hybrid DFT (HSE06) gives CdBiS<sub>2</sub>Cl(100) (C2/m) (slab thickness = 12.7 Å) an ionization potential (IP) of 5.53 eV.
HSE06+D3 gives Sn<sub>2</sub>PtS<sub>4</sub>Se<sub>2</sub> (Cm) a theoretical smallest valence-to-conduction band gap at the same k-point of 2.202 eV.
DFT-PBEsol gives the point defect Nb<sub>Sc</sub> in ScZrRuIn (P4mm) (1/8 substitution) an energy of substitution of 1.54 eV.
hybrid DFT (HSE06) gives HfTaNb(100) (I4mm) (slab thickness = 6.7 Å) a vacuum work function of 3.36 eV.
hybrid DFT (HSE06) predicts that a neutral Ge vacancy in a sheet of GeS (32-atom cell, Ge-rich) has a defect formation enthalpy ΔH<sub>f</sub> of 2.00 eV.
EV93 predicts that Cr<sub>5</sub>Fe<sub>3</sub>(010) (Cmmm) (slab thickness = 3.9 Å) (remark: doubtful: the cells may be in different spin or electronic states, so their differences needn't come from the stated change) has a magnetic moment of 0.96 μB per atom.
DFT-PBEsol gives the point defect Rh<sub>Ge</sub> in Ag<sub>2</sub>GeS<sub>3</sub> (Cm) (1/6 substitution) a theoretical highest occupied to lowest unoccupied eigenvalue gap of 0.000 eV.
DFT (r2SCAN) predicts that the point defect Vac<sub>Nb</sub><sup>0</sup> (4-fold site) in Nb<sub>3</sub>Ge<sub>2</sub> (P4/mbm) (30-atom simulation cell) has a DOS within ~0.4 eV of E<sub>F</sub> of 0.466 states/eV per atom.
PET-MAD-S 1.6 (machine-learned potential) predicts that Hf<sub>3</sub>Ti<sub>5</sub>Zn<sub>2</sub> (Amm2) has a transverse wave speed c<sub>T</sub> in a polycrystalline solid of 1.925 km s⁻¹ and a Debye temperature from elastic constants of 245.2 K.
DFT (LDA) gives the (001) surface of CoCrP2 (P21/m) (5.8 Å film) a vacuum work function of 5.46 eV.
r²SCAN+rVV10 gives NiS6F2 (C2/m) (remark: not the ground state) a theoretical energy gap of 1.09 eV.
hybrid DFT (HSE06) gives the point defect Br<sub>Li</sub> in LiLa<sub>2</sub>FeO<sub>6</sub> (R-3) (1/4 substitution) (remark: not the ground state) a theoretical highest occupied to lowest unoccupied eigenvalue gap of 1.694 eV, a cell spin magnetic moment of 14 μ_B and a max. atomic spin moment m<sub>s</sub> of 3.361 μ_B.
HSE06+D3 predicts that an atomically thin sheet of SrH<sub>2</sub>S<sub>2</sub> (P-3m1) (2 monolayers) has a theoretical energy gap of 4.86 eV.
vdW-DF-cx predicts that the (111) surface of RhNi3 (Pm-3m) (4.1 Å film) has a magnetic moment of 0.80 μB per atom.
hybrid DFT (HSE06) gives the point defect Cd<sub>Sn</sub> in ilmenite-type zinc metastannate (1/8 substitution) a cell parameter a of 5.304 Å, a length of lattice vector c of 14.14 Å, a ⟨d⟩ from the doped site to its 6 NNs of 2.177 Å and a change in cell volume per atom of 0.552 %.
DFT (r2SCAN) predicts that Au<sub>4</sub>Sn<sub>2</sub>Bi<sub>3</sub>(100) (C2/m) (slab thickness = 11.8 Å) has a vacuum work function of 4.27 eV.